First-principles data

According to r²SCAN+rVV10, polar orthorhombic (Pca21) HfO2 with Gd on 12.5% of the cation sites and Nb on 12.5% of the cation sites (stress-free, one quasi-random Hf24Gd4Nb4O64 cell, uniform polarization reversal with the polar and spacer layers swapping roles) (remark: this method missed its lab check; real films switch at far lower fields) has an intrinsic coercive field from the maximum slope of the switching path, forward of 9.2 MV/cm and a backward-switching intrinsic Ec, from the steepest gradient of the energy–polarization path of 13.1 MV/cm. At the DFT (LDA) level, polar orthorhombic (Pca2_1) Hf0.5Zr0.5O2, Gd on 6.25% of cation sites, Si on 3.12% of cation sites, compensating O vacancies on 1.56% of O sites (stress-free, one quasi-random Zr15Hf14Gd2SiO63 cell, uniform polarization reversal through the tetragonal structure) (remark: the same calculation in r2SCAN+rVV10 missed its lab check; real films switch at far lower fields) shows an intrinsic coercive field from the maximum slope of the switching path, forward of 10.9 MV/cm and a backward-switching intrinsic Ec, from the steepest gradient of the energy–polarization path of 6.8 MV/cm. According to DFT-r2SCAN, polar orthorhombic (Pca21) ZrO2 with Sn on 3.12% of the cation sites (stress-free, one quasi-random Zr31SnO64 cell, uniform polarization reversal with oxygen crossing the cation planes, through Pbcm) (remark: the same calculation in r2SCAN+rVV10 missed its lab check; real films switch at far lower fields) has an intrinsic coercive field from the maximum slope of the switching path, forward of 14.4 MV/cm and a backward-switching intrinsic Ec, from the steepest gradient of the energy–polarization path of 14.4 MV/cm. At the r²SCAN+rVV10 level, polar orthorhombic (Pca21) ZrO2 with Si on 6.25% of the cation sites ((111) film at +1% biaxial strain, one quasi-random Zr30Si2O64 cell, uniform polarization reversal through the tetragonal structure) (remark: this method missed its lab check; the polar phase is strongly distorted; real films switch at far lower fields) shows an intrinsic coercive field from the maximum slope of the switching path, forward of 13.3 MV/cm and a backward-switching intrinsic Ec, from the steepest gradient of the energy–polarization path of 26.7 MV/cm.